DFT results

Crystal  Case  Theory  Remark  Result
In-Ga-Zn oxide (amorphous, 10:1:1 metal atomic ratio)  O vacancy (charge +1; the missing O was bonded to 3 In; nearest metals In at 1.7 Å, In at 2.1 Å, In at 2.7 Å, In at 3.0 Å and In at 3.5 Å)  HSE06  not checked against measurements; a learned potential made the glass; the structure isn't a minimum in HSE06  energy relative to the average of the states with one more and one fewer electron (positive means this form is never stable) 0.87 eV
gaseous PO(OMe)2  name: dimethoxooxophosphorus  r2SCAN-D4//ωB97X-D3(BJ)  not checked against measurements  IE_v 8.71 eV; adiabatic ionisation potential (AIP) 7.42 eV; vertical first electron affinity 0.95 eV; adiabatic electron affinity (EA_a) 2.02 eV; VDE of the anion 2.94 eV